DFT results

When tetragonal In₄SnTeBr₄ (P-4m2) is calculated with HSEsol, the calculated least direct gap is 1.06 eV, the density is 5.49 g/cm³ and the energy above competing phases is 37 meV/atom. We ran HSE06+D3 on orthorhombic AlSeBr (Pca2₁) and found that its volume is 27 Å³/atom. When orthorhombic WMnB₂ (Amm2) is calculated with DFT-r2SCAN, the density is 11.30 g/cm³, the energy above competing phases is -11 meV/atom, the cohesive energy is 6.33 eV/atom and the states at Fermi level is 0.20 per eV per atom. We ran DFT-r2SCAN on hexagonal TlSnSbSe₃ (P6₃) and found that its net moment is 0.0 μB/atom. We ran DFT-r2SCAN on rhombohedral La₃Al (R-3m) and found that its volume is 31 Å³/atom. We ran DFT-HSE06 on monoclinic Lu₃ScTe₆ (C2/m) and found that its calculated least direct gap is 1.95 eV. When orthorhombic ScZnSi (Pnma) is calculated with DFT-r2SCAN, the bulk modulus is 102 GPa. We ran r²SCAN+rVV10 on monoclinic MnPO₄ (manganese(III) phosphate) (C2/c) and found that its density is 3.85 g/cm³, its energy above competing phases is -49 meV/atom and its cohesive energy is 5.41 eV/atom. Measurements on MnPO4 (purpurite, Pnma) find a density of 3.4 g/cm³. When cubic GdSn₃ (Pm-3m) is calculated with DFT-r2SCAN, the shear modulus is 20 GPa and the Young's modulus is 54 GPa. When smithsonite (zinc carbonate) (R-3c) is calculated with DFT-PBE, the net moment is 0.0 μB/atom. We ran r²SCAN+D4 on Li6AcSb3 (R-3m) and found that its density is 4.89 g/cm³ and its energy above competing phases is 2 meV/atom. When rhombohedral BCN (R3m) is calculated with DFT-PBE, the calculated least direct gap is 2.78 eV.